Formula; Functional; Remark; Energy of dissociation at 0 K [eV]
gas-phase reaction SiFClBrI⁻ → SiFClBr⁻ + I; ωB97M-V//ωB97X-D3(BJ); not checked against measurements; 1.37
the gas-phase dissociation AlMe(OSiH3)⁻ → Al(OSiH3) + CH3⁻; ωB97M-V//ωB97X-D3(BJ); not checked against measurements; 2.51
F⁻ + HfCl dissociation channel of isolated HfFCl⁻; ωB97M-V//ωB97X-D3(BJ); not checked against measurements; 4.58
reaction MgF(NH2)⁺(g) → Mg(NH2)⁺(g) + F(g); ωB97M-V//ωB97X-D3(BJ); not checked against measurements; 4.11